Compound & Symmetry & Method & Remark & ⟨d_NN⟩ (Mn site, 14-fold coordination) [Å] \\
\hline
Ta2Mn4FeIr & #6 & PBEsol & not the ground state & 2.723 \\